crystal; symmetry; functional; electron effective mass for density of states calculations [m_0]; 300 K effective density of conduction-band states NC [cm⁻³]; energy of the next same-spin conduction band above the lowest conduction band [eV]; ΔE from CBM to opposite-spin CBM [eV]; mh* [m_0]; hole DOS effective mass [m_0]
CoF7Na3; Cm; r²SCAN+U; 8.9; 6.6e+20; 0.93; 0.64; 7.0; 13